Simulation summary

Calculations on CdK$_{2}$F$_{2}$Cl$_{2}$ (P4/mmm) with SevenNet-l3i5+D3(BJ) (machine-learned potential) yield an elastic constant C11 of 58.68 GPa, an elastic constant C12 of 14.07 GPa, an elastic constant C13 of 5.30 GPa, an elastic constant C33 of 22.87 GPa and an elastic constant C44 of -1.57 GPa. Calculations on Ga$_{6}$Se$_{5}$S (Cm) with MACE-MPA-0+D3(BJ) (machine-learned potential) yield a shear modulus (Hill average) of 21.77 GPa, a Young's modulus (Hill average) of 54.73 GPa and a Poisson's ratio (Hill average) of 0.257. With GGA-PBE, we obtain for Zn$_{2}$Cd$_{2}$S$_{3}$Se (P3m1) an energy of formation of -0.67 eV/atom. With GGA-PBEsol, we obtain for a sheet of HfSnO4 an ionization energy of 8.12 eV.